Calculated properties

Within HSE06 on r2SCAN+rVV10 geometries, a nonpolar o-phase (Pbcn) ZrO2 (010) film with 6 layers of metal ions and vacuum on both sides (pristine surface, indexed using lattice parameters 5.0, 5.6 and 5.2 Å) (remark: not checked against measurements; the Pbcn crystal isn't quite a minimum; it may have no barrier to the lower form; only metastable) is found to have a γ_surf (mean of both faces) of 2.4 J/m^2 and a relative energy ΔE referenced to monoclinic P21/c bulk of 770.9 meV per cation.

Within PBEsol on HSE06 geometries, In on Sn's site next to N on O's site in rutile SnO2 in P42/mnm (charge +3, spin 1/2, about C1 symmetry, nucleus: Sn with 6 O at 2.00 to 2.24 Å, 3.16 Å from the atom with the most spin) (remark: the isotropic part lacks core polarization) is found to have a ¹¹⁹Sn isotropic hyperfine parameter of -374 MHz and a ¹¹⁹Sn dipolar hyperfine coupling T (A∥ = a_iso + 2T) of -19.4 MHz.

Within DFT (r2SCAN), the recoil ejection of Ga from the surface of bare non-crystalline InGaZnO4 (Ga recoil perpendicular to and away from the surface, site 1.28 Å below the outermost atom, 4 Ga–O surface bonds, cell area 1.16 nm², 0 K) (remark: a learned potential made the glass) is found to have a ⟨d(Ga-O)⟩ to the surface before the kick of 1.88 angstrom, a Bader charge on the kicked Ga atom before the kick of 1.87 e and an average QTAIM charge of the O atoms directly bonded to it before the impulse of -1.25 e.

Mg on In's site next to interstitial H in zinc-blende InP in F-43m (charge 0, C3v symmetry, local vibrational mode: the 3rd highest of 8, 2-fold degenerate) was studied in RPBE at r2SCAN's lattice (remark: the cell may be too small), where its harmonic mode frequency ω (64-site supercell, Brillouin zone sampled at one point) equals 359 cm^-1.